Calculated properties

Crystal & Space group & Case & Method & Remark & Result \\
\hline
monoclinic Ga2O3 & - & F–Zr complex (F_O–Zr_Ga) & r2SCAN meta-GGA & - & minimum energy found with respect to the nearest pair for charge +2 and defect–defect distance 3.64 Å -0.10 eV \\
monoclinic ZrO2 & - & C–Sr complex (C_O–Sr_Zr) & r2SCAN meta-GGA & - & minimum energy found with respect to the nearest pair for charge -4 and defect–defect distance 3.88 Å -0.90 eV; minimum energy found with respect to the nearest pair for charge -4 and defect–defect distance 4.05 Å -0.76 eV; minimum energy found with respect to the nearest pair for charge -4 and defect–defect distance 4.27 Å -0.75 eV; minimum energy found with respect to the nearest pair for charge -4 and defect–defect distance 4.4 Å -0.83 eV; minimum energy found with respect to the nearest pair for charge -4 and defect–defect distance 4.47 Å -0.74 eV; minimum energy found with respect to the nearest pair for charge -4 and defect–defect distance 4.52 Å -0.51 eV \\
GaN & - & Ca–Ge complex (Ca_Ga–Ge_Ga) & r2SCAN meta-GGA & - & minimum energy found with respect to the nearest pair for charge 0 and defect–defect distance 4.5 Å 0.22 eV \\
cubic Sc2O3 & - & Al–vacancy complex (Al_Sc–V_O) & r2SCAN meta-GGA & - & minimum energy found with respect to the nearest pair for charge +2 and defect–defect distance 4.65 Å 0.89 eV; minimum energy found with respect to the nearest pair for charge +2 and defect–defect distance 4.8 Å 0.41 eV \\
cubic BAs & - & C–Si complex (C_As–Si_As) & r2SCAN meta-GGA & - & minimum energy found with respect to the nearest pair for charge -2 and defect–defect distance 4.78 Å -0.17 eV \\
GaP & - & Te–vacancy complex (Te_P–V_Ga) & r2SCAN meta-GGA & - & minimum energy found with respect to the nearest pair for charge -2 and defect–defect distance 4.52 Å 0.94 eV \\
Si2N2O & Cmc21, #36 & Al–F complex (Al_Si–F_O) & r2SCAN meta-GGA & - & minimum energy found with respect to the nearest pair for charge 0 and defect–defect distance 3.34 Å 0.84 eV; minimum energy found with respect to the nearest pair for charge 0 and defect–defect distance 3.69 Å 0.84 eV; minimum energy found with respect to the nearest pair for charge 0 and defect–defect distance 3.76 Å 0.88 eV; minimum energy found with respect to the nearest pair for charge 0 and defect–defect distance 4.0 Å 0.89 eV \\
ZnO & - & Cl–Cl complex (Cl_O–Cl_O) & r2SCAN meta-GGA & - & minimum energy found with respect to the nearest pair for charge +2 and defect–defect distance 4.56 Å -0.18 eV \\
zinc-blende ZnS & F-43m, #216 & Al–Na complex (Al_Zn–Na_Zn) & r2SCAN meta-GGA & - & minimum energy found with respect to the nearest pair for charge 0 and defect–defect distance 5.39 Å 0.18 eV \\
zinc-blende InP & F-43m & C on P's site next to Cd on In's site & r2SCAN meta-GGA & C_P–Cd_In can rearrange into a lower defect & minimum energy found with respect to the nearest pair for charge -2 and defect–defect distance 4.9 Å -0.24 eV \\
rutile TiO2 & P42/mnm, #136 & Nb–vacancy complex (Nb_Ti–V_O) & r2SCAN meta-GGA & sensitive to the host's soft mode; Nb_Ti–v_O(+3) may not be converged & minimum energy found with respect to the nearest pair for charge +3 and defect–defect distance 3.49 Å -0.37 eV; minimum energy found with respect to the nearest pair for charge +3 and defect–defect distance 3.56 Å -0.21 eV; minimum energy found with respect to the nearest pair for charge +3 and defect–defect distance 4.08 Å -0.26 eV; minimum energy found with respect to the nearest pair for charge +3 and defect–defect distance 4.52 Å -0.37 eV; minimum energy found with respect to the nearest pair for charge +3 and defect–defect distance 4.57 Å -0.30 eV \\
diamond-cubic Ge & Fd-3m & In on Ge's site next to N on Ge's site & r2SCAN meta-GGA & - & minimum energy found with respect to the nearest pair for charge 0 and defect–defect distance 4.01 Å 0.96 eV; minimum energy found with respect to the nearest pair for charge 0 and defect–defect distance 4.71 Å 1.20 eV; minimum energy found with respect to the nearest pair for charge 0 and defect–defect distance 5.68 Å 1.15 eV \\
GaAs & - & B–Se complex (B_Ga–Se_As) & r2SCAN meta-GGA & - & minimum energy found with respect to the nearest pair for charge +1 and defect–defect distance 4.7 Å -0.24 eV \\
InGaZnO4 & P2/m, #10 & Al–Li complex (Al_Zn–Li_Zn), modeled as an ordered alloy & r2SCAN meta-GGA & - & minimum energy found with respect to the nearest pair for charge 0 and defect–defect distance 4.61 Å 0.15 eV; minimum energy found with respect to the nearest pair for charge 0 and defect–defect distance 4.68 Å 0.12 eV \\
CuAu-type In0.5Ga0.5As & - & Si–Zn complex (Si_Ga–Zn_Ga), modeled as an ordered alloy & r2SCAN meta-GGA & - & minimum energy found with respect to the nearest pair for charge 0 and defect–defect distance 5.87 Å 0.09 eV; minimum energy found with respect to the nearest pair for charge 0 and defect–defect distance 5.92 Å 0.11 eV \\
AlN & - & Be–Ti complex (Be_Al–Ti_Al) & r2SCAN meta-GGA & - & minimum energy found with respect to the nearest pair for charge 0 and defect–defect distance 4.37 Å 0.24 eV \\
CaF2 & Fm-3m & vacancy of F next to a vacancy of F & r2SCAN meta-GGA & - & minimum energy found with respect to the nearest pair for charge +2 and defect–defect distance 3.85 Å -0.33 eV; minimum energy found with respect to the nearest pair for charge +2 and defect–defect distance 4.71 Å -0.44 eV \\
monoclinic HfO2 & - & Ca–La complex (Ca_Hf–La_Hf) & r2SCAN meta-GGA & - & minimum energy found with respect to the nearest pair for charge -3 and defect–defect distance 4.54 Å -0.09 eV \\
rutile SnO2 & P42/mnm, #136 & Sb–Ta complex (Sb_Sn–Ta_Sn) & r2SCAN meta-GGA & - & minimum energy found with respect to the nearest pair for charge +2 and defect–defect distance 4.76 Å -0.08 eV \\
rhombohedral LaAlO3 & R-3c & N on O's site next to Sr on La's site & r2SCAN meta-GGA & - & minimum energy found with respect to the nearest pair for charge -2 and defect–defect distance 4.56 Å -0.08 eV; minimum energy found with respect to the nearest pair for charge -2 and defect–defect distance 4.64 Å -0.09 eV; minimum energy found with respect to the nearest pair for charge -2 and defect–defect distance 4.65 Å -0.09 eV; minimum energy found with respect to the nearest pair for charge -2 and defect–defect distance 4.74 Å -0.09 eV \\
4H-SiC & - & Ga–Si complex (Ga_Si–Si_C) & r2SCAN meta-GGA & Ga_Si–Si_C can rearrange into a lower defect & minimum energy found with respect to the nearest pair for charge -1 and defect–defect distance 3.61 Å -0.26 eV \\
2H-WS2 & - & Cl–vacancy complex (Cl_S–V_S) & r2SCAN meta-GGA & - & minimum energy found with respect to the nearest pair for charge +1 and defect–defect distance 4.44 Å 0.11 eV; minimum energy found with respect to the nearest pair for charge +1 and defect–defect distance 4.74 Å 0.05 eV \\
Si & - & B–B complex (B_Si–B_Si) & r2SCAN meta-GGA & - & minimum energy found with respect to the nearest pair for charge -2 and defect–defect distance 3.85 Å -0.60 eV; minimum energy found with respect to the nearest pair for charge -2 and defect–defect distance 4.52 Å -0.75 eV; minimum energy found with respect to the nearest pair for charge -2 and defect–defect distance 5.45 Å -0.79 eV \\
cuprite (Cu2O) & - & Na–Zn complex (Na_Cu–Zn_Cu) & r2SCAN meta-GGA & - & minimum energy found with respect to the nearest pair for charge +1 and defect–defect distance 4.25 Å 0.05 eV \\
bixbyite In2O3 & Ia-3 & Hf on In's site next to Zr on In's site & r2SCAN meta-GGA & - & minimum energy found with respect to the nearest pair for charge +2 and defect–defect distance 5.08 Å 0.00 eV; minimum energy found with respect to the nearest pair for charge +2 and defect–defect distance 5.13 Å -0.01 eV \\
α-Al2O3 & R-3c & Mg on Al's site next to Y on Al's site & r2SCAN meta-GGA & - & minimum energy found with respect to the nearest pair for charge -1 and defect–defect distance 3.85 Å -0.10 eV \\
cubic Y2O3 & Ia-3, #206 & Ge–Zr complex (Ge_Y–Zr_Y) & r2SCAN meta-GGA & - & minimum energy found with respect to the nearest pair for charge +2 and defect–defect distance 5.31 Å 0.12 eV; minimum energy found with respect to the nearest pair for charge +2 and defect–defect distance 5.35 Å 0.08 eV \\
hafnon (HfSiO4) & - & P–vacancy complex (P_Si–V_Hf) & r2SCAN meta-GGA & P_Si–v_Hf can rearrange into a lower defect & minimum energy found with respect to the nearest pair for charge -3 and defect–defect distance 4.65 Å 0.80 eV \\
zinc-blende Si0.5Ge0.5 & - & B–P complex (B_Si–P_Ge), modeled as an ordered alloy & r2SCAN meta-GGA & B_Si–P_Ge(0) can rearrange into a lower defect & minimum energy found with respect to the nearest pair for charge 0 and defect–defect distance 4.6 Å 0.05 eV \\
2H-WSe2 & - & vacancy–vacancy complex (V_Se–V_Se) & r2SCAN meta-GGA & - & minimum energy found with respect to the nearest pair for charge 0 and defect–defect distance 4.68 Å 0.73 eV; minimum energy found with respect to the nearest pair for charge 0 and defect–defect distance 4.93 Å 0.55 eV \\